Calculated properties

Crystal; Symmetry; Case; Functional; Result
KLaSn2O6; P4/mmm; +2% biaxial strain in the (001) plane; SevenNet-l3i5 (machine-learned potential); "E(ε) − E(0) 9.612 meV atom⁻¹; average in-plane normal stress (+ tensile, − compressive) 5.413 GPa"
MoGeSi; Cmmm; +2.4% uniaxial strain along [001]; PBE; "E(ε) − E(0) 9.080 meV atom⁻¹; uniaxial stress (tension positive) 8.338 GPa"
CuGaSiO4; Cc; +1% biaxial strain in the (001) plane, other dimensions held; r2SCAN; "E(ε) − E(0) 1.659 meV atom⁻¹; average in-plane normal stress (+ tensile, − compressive) 2.294 GPa"
MoS2 (molybdenum disulfide); -; freestanding sheet, ε_biax = +3.6% in plane; non-SCC DFTB+LJ (tight binding); "E(ε) − E(0) 53.18 meV atom⁻¹; average in-plane stress σ_2D (+ tensile, − compressive) 7.271 N/m"
Ta3W2; Fmmm; [100] axis strained uniaxially by -3%; PET-OMAD-S (machine-learned potential); "E(ε) − E(0) 9.042 meV atom⁻¹; uniaxial stress (tension positive) -6.100 GPa"
ordered Hf0.25Ti0.75O2; Immm; +1.2% isotropic strain within the (001) plane; PET-MAD-S 1.6 (machine-learned potential); "E(ε) − E(0) 5.786 meV atom⁻¹; average in-plane normal stress (+ tensile, − compressive) 6.960 GPa"
InAs (indium arsenide); -; shear strain of +6.75% between the [001] and [110] directions; PET-OMat-S (machine-learned potential); "E(ε) − E(0) 14.42 meV atom⁻¹; shear stress 2.272 GPa"
VCu3SeS3; R3m; +1.5% isotropic strain within the (0001) plane; r2SCAN; "E(ε) − E(0) 1.835 meV atom⁻¹; average in-plane normal stress (+ tensile, − compressive) 1.123 GPa"